Compound & Space group & Method & Formation energy [eV per atom] \\
\hline
CoO2H & Pbcn & r2SCAN+rVV10 & -1.28 \\
MnFeSi5 & Cmcm & r²SCAN & -0.16 \\
Li2HgTe2 & I-42d & r2SCAN+rVV10 & -0.67 \\
Sc3WN5 & C2/m & r²SCAN & -1.59 \\
Sr7Cu4Tc6O21 & Fmmm & r2SCAN+U & -2.16 \\
PtAl4Ge5 & C2/m & r²SCAN & -0.30 \\
cubic perovskite KNiF3 & - & r2SCAN+U & -2.67 \\
TiWS4 & P2 & r2SCAN+rVV10 & -1.17 \\